First-principles data

At the r2SCAN level, Sc2Ti3Co2 [No. 12] shows a volume of 16.9 Å³/atom. According to r2SCAN, V2RhPd [No. 123] has a volume of 13.8 Å³/atom. At the r2SCAN+rVV10 level, ordered Rb1.5Na0.5AgSb [No. 6] shows a volume of 34.4 Å³/atom. According to r2SCAN, V3CrNi12 [No. 123] has a volume of 11.0 Å³/atom.